CdI2-type platinum(IV) selenide was studied in PBE+D3(BJ), where its density of states N(E) averaged over approximately E_F ± 0.2 eV equals 0.245 states/eV per atom and its average v_F equals 4.599 10⁵ m/s.
Within DFT (LDA), ScTaSb2Cl2 (P2/m) (at 8 GPa) is found to have a density of states N(E) averaged over approximately E_F ± 0.2 eV of 0.516 states/eV per atom.